DFT results

## ScNiPt3Au (R3m, No. 160)
r2SCAN results
ρ_calc: 15.36 g/cc
mean nearest-neighbour (NN) spacing: 2.636 Å
length of lattice vector a: 5.281 Å
cell parameter along the c axis: 11.89 Å
average bond length from Ni to its 6 closest atoms: 2.501 Å
average bond length from Pt to its 6 closest atoms: 2.594 Å

## Nb3V3C4 (Amm2, No. 38)
r2SCAN results
ρ_calc: 7.345 g/cc
mean nearest-neighbour (NN) spacing: 2.239 Å
length of lattice vector a: 3.033 Å
lattice parameter b: 8.498 Å
cell parameter along the c axis: 8.414 Å
average bond length from Nb to its 4 closest atoms: 2.304 Å